{"formula": "AsRh3Se7", "sg": "R3, No. 146", "xc": "r2SCAN+rVV10", "mass per unit volume [g/cm³]": 7.32, "E_compound − E_competing phases [meV atom⁻¹]": -29, "E_coh [eV per atom]": 4.12}
{"formula": "ErInTe2", "sg": "R-3m, No. 166", "xc": "r2SCAN+rVV10", "mass per unit volume [g/cm³]": 6.80, "E_compound − E_competing phases [meV atom⁻¹]": 21}
{"formula": "mercury", "sg": "Pm-3m, No. 221", "xc": "r²SCAN", "mass per unit volume [g/cm³]": 12.25, "E_coh [eV per atom]": 0.46, "electronic DOS g(E_F) [per eV per atom]": 0.297, "experiment": "Hg (solid, R-3m): density = 14.26 g/cm³ (solid), cohesive energy = 68 kJ/mol"}
{"formula": "N16RuTi7Zn8", "sg": "P1, No. 1", "case": "no spin", "xc": "r2SCANh", "mass per unit volume [g/cm³]": 5.14}